First-principles data

With ωB97X-D3(BJ), we obtain for the gas-phase protolysis WCl4I + HI → WCl3I2 + HCl an activation entropy at 298 K and 1 bar (from separated reactants, doublet path) of -154.7 J/(mol K) and a zero-point contribution to the activation enthalpy (from separated reactants, doublet path) of -2.0 kJ/mol.

Calculations on the aqueous [Ru(C<sub>2</sub>H<sub>8</sub>N<sub>2</sub>)<sub>2</sub>(OH)(H<sub>2</sub>O)]²⁺ ion (octahedral, doublet, ligand bound by 4 amine N; ligand, in any protonation state: ethylenediamine) with B3LYP-D4/C-PCM with 12 explicit outer waters yield a mean bond length from Ru to the ligand's amine N of 2.123 Å, a mean bond length from Ru to hydroxide of 1.973 Å, a mean bond length from Ru to water of 2.093 Å, a number of hydrogen bonds donated to the outer waters of 8 and a number of hydrogen bonds accepted from the outer waters of 3.